Q: What does DFT-PBEsol give for ordered Ga₀.₅Al₀.₅P [P3m1, trigonal] (uniaxial strain ε = +2% along [1-100])?
A: The energy relative to the unstrained cell is 3.303 meV/atom and the uniaxial stress, positive in tension is 2.601 GPa.

Q: What does DFT-r2SCAN give for ordered W₀.₇₅Mo₀.₂₅Si₂ [Cmmm, orthorhombic] (biaxially strained by -0.5% in the (100) plane)?
A: The energy relative to the unstrained cell is 1.336 meV/atom and the mean in-plane stress, positive in tension is -3.087 GPa.

Q: What does Stillinger-Weber (force field) give for Cd₃S₂Se [P3m1, trigonal] (biaxially strained by -1% in the (10-10) plane)?
A: The energy relative to the unstrained cell is 2.023 meV/atom and the mean in-plane stress, positive in tension is -1.283 GPa.

Task: estimate the PET-MAD-S 1.6+D3(BJ) (machine-learned potential) result for ordered RuGe₀.₂₅Si₀.₇₅ [R3, rhombohedral] (biaxially strained by +2.4% in the (11-20) plane).
Answer: energy relative to the unstrained cell 13.85 meV/atom and mean in-plane stress, positive in tension 6.853 GPa

Task: estimate the GFN1-xTB (tight binding) result for In6SbAs2P3 [P31m] (+2% biaxial strain in the (0001) plane, other dimensions held).
Answer: energy relative to the unstrained cell 8.809 meV/atom and mean in-plane stress, positive in tension 2.386 GPa

Q: What does PET-OMAD-S (machine-learned potential) give for Al3PAs2 [P3m1] (+2.4% biaxial strain in the (0001) plane, other dimensions held)?
A: The energy relative to the unstrained cell is 13.43 meV/atom and the mean in-plane stress, positive in tension is 3.880 GPa.

Q: What does PET-OMat-S+D3(BJ) (machine-learned potential) give for CdTe (uniaxial strain ∥ [110]: +2.4%, transverse dimensions constant)?
A: The energy relative to the unstrained cell is 3.554 meV/atom and the uniaxial stress, positive in tension is 1.393 GPa.

Task: estimate the MACE-MPA-0 (machine-learned potential) result for Li2NbBiO6 [R3] (+1.5% biaxial strain in the (0001) plane).
Answer: energy relative to the unstrained cell 3.772 meV/atom and mean in-plane stress, positive in tension 3.162 GPa

Task: estimate the MEAM (force field) result for MnCo₇ [P4/mmm, tetragonal] (uniaxial strain ∥ [100]: +4.5%, transverse dimensions constant).
Answer: energy relative to the unstrained cell 17.67 meV/atom and uniaxial stress, positive in tension 10.91 GPa

Task: estimate the DFT-PBE result for a sheet of Bi₂Se₂Te (+1.5% equibiaxial in-plane strain).
Answer: energy relative to the unstrained cell 2.837 meV/atom and mean in-plane stress, positive in tension 1.060 N/m

Task: estimate the DFT-PBE result for alpha-Si₃N₄ (biaxially strained by +0.5% in the (0001) plane).
Answer: energy relative to the unstrained cell 0.731 meV/atom and mean in-plane stress, positive in tension 2.347 GPa

Q: What does PET-OMAD-S (machine-learned potential) give for WMoCSi [Pmm2] (+1% biaxial strain in the (100) plane)?
A: The energy relative to the unstrained cell is 2.347 meV/atom and the mean in-plane stress, positive in tension is 3.009 GPa.